Simulation summary

1. CsPbI3 (Cmcm): DFT-r2SCAN distance from Cs to its farthest first-shell neighbor 4.041 Å
2. triclinic ordered CsAl0.5Ga0.5C2O6 (P-1), +2% [100] uniaxial strain: DFT-r2SCAN distance from Cs to its farthest first-shell neighbor 3.088 Å, mean transverse normal strain -0.589 %